| Crystal | Symmetry | System | measured | Theory | Result |
|---|---|---|---|---|---|
| Cd₂SnO₄ | - | (010) slab, thickness ≈ 10 Å, Zn substituted for the outermost Cd | - | PBEsol | avg. NN distance r_NN 2.036 angstrom; nearest-neighbor distance between a substituted site and the rest of the film 1.908 angstrom |
| InS | C2/m | two-dimensional crystal, 3-layer | bulk InS (β, orthorhombic): smallest direct gap = 2.58 eV | HSE06@PBE | calculated direct band gap 2.556 eV |